{"formula": "KNaCa₂Br₆ (potassium sodium calcium bromide)", "sg": "R3", "xc": "LDA", "atomic volume [Å³/atom]": 30.7}